| formula | symmetry | case | method | result | observed |
|---|---|---|---|---|---|
| CsLuI₃ | #194 | - | r²SCAN+rVV10 | density 5.61 g/cm³; energy above competing phases 84 meV/atom; cohesive energy 3.44 eV/atom; states at Fermi level 0.31 per eV per atom | - |
| CaYOs₂Si₂ | #99 | - | PBE | density 7.85 g/cm³; energy above competing phases 50 meV/atom; cohesive energy 5.89 eV/atom; states at Fermi level 0.73 per eV per atom | - |
| LiBaPbSn | Cmcm | - | r2SCAN | density 6.39 g/cm³; energy above competing phases 2 meV/atom; cohesive energy 3.04 eV/atom; states at Fermi level 0.39 per eV per atom | - |
| CuSc(CN₂)₂ | #166 | - | r²SCAN+D4 | density 3.05 g/cm³; energy above competing phases 144 meV/atom | - |
| ThP₂ | #62 | - | r²SCAN+rVV10 | density 7.46 g/cm³; energy above competing phases 24 meV/atom; cohesive energy 5.76 eV/atom; states at Fermi level 0.12 per eV per atom | - |
| CaLu₂C₆ | #12 | NSP calculation | r2SCAN | density 6.34 g/cm³; cohesive energy 6.52 eV/atom; states at Fermi level 0.17 per eV per atom | - |
| Cs2PdI6 | I4/mmm | - | r²SCAN+rVV10 | density 5.20 g/cm³; energy above competing phases 16 meV/atom; cohesive energy 2.56 eV/atom | - |
| KRh2P2 | I4/mmm | - | r²SCAN+rVV10 | density 5.21 g/cm³; energy above competing phases -89 meV/atom; cohesive energy 4.76 eV/atom; states at Fermi level 0.26 per eV per atom | - |
| MnF2 | Fm-3m | - | r²SCAN+U | density 4.45 g/cm³; energy above competing phases 27 meV/atom | MnF2 (P42/mnm): density 3.98 g/cm³ (single crystal) |
| ScZr | #221 | - | r2SCAN | density 4.79 g/cm³; energy above competing phases 193 meV/atom; cohesive energy 4.68 eV/atom; states at Fermi level 2.17 per eV per atom | - |
| BaGaSnH | #164 | - | r2SCAN | density 5.58 g/cm³; energy above competing phases 15 meV/atom; cohesive energy 3.23 eV/atom | - |
| YRu₃B₂ | #191 | - | PBEsol | density 8.91 g/cm³; states at Fermi level 0.58 per eV per atom | - |
| Zr₄PSI₄ | #10 | - | LDA | density 6.26 g/cm³; states at Fermi level 0.43 per eV per atom | - |
| Na₂BeZnP₂ | #72 | - | vdW-DF3-opt2 | density 2.97 g/cm³; energy above competing phases 30 meV/atom | - |
| NaGeAsTe₃ | #156 | - | r²SCAN+rVV10 | density 5.54 g/cm³; energy above competing phases 53 meV/atom; cohesive energy 2.91 eV/atom | - |
| Ti₃H₇ | #164 | - | r2SCAN | density 3.85 g/cm³; energy above competing phases 69 meV/atom; cohesive energy 3.46 eV/atom; states at Fermi level 0.45 per eV per atom | - |
| CdSn4Te5 | R-3m | - | r²SCAN+rVV10 | density 6.59 g/cm³; energy above competing phases 25 meV/atom; cohesive energy 3.08 eV/atom; states at Fermi level 0.01 per eV per atom | - |
| Rb₆Na₂Sb₂S₉ | #164 | - | r2SCAN | density 2.44 g/cm³; energy above competing phases 176 meV/atom; cohesive energy 2.95 eV/atom | - |
| Y₂ScIrC₄ | #71 | - | r2SCAN | density 7.27 g/cm³; energy above competing phases 92 meV/atom; cohesive energy 6.73 eV/atom; states at Fermi level 0.35 per eV per atom | - |
| Zr₃Se₄ | #65 | - | PBEsol | density 6.51 g/cm³; states at Fermi level 0.50 per eV per atom | - |
| ZnB2Se4 | I-4 | - | r²SCAN+rVV10 | density 5.18 g/cm³; energy above competing phases 33 meV/atom; cohesive energy 3.93 eV/atom | - |
| Lu₂Au | #62 | - | r2SCAN | density 12.51 g/cm³; energy above competing phases -86 meV/atom; cohesive energy 4.74 eV/atom; states at Fermi level 0.53 per eV per atom | - |
| LuNiSi₂ | #63 | - | r2SCAN | density 7.81 g/cm³; energy above competing phases -36 meV/atom; cohesive energy 5.39 eV/atom; states at Fermi level 0.32 per eV per atom | - |
| KH₄ClF₄ | #121 | - | r²SCAN+rVV10 | density 1.58 g/cm³; energy above competing phases 49 meV/atom; cohesive energy 3.28 eV/atom | - |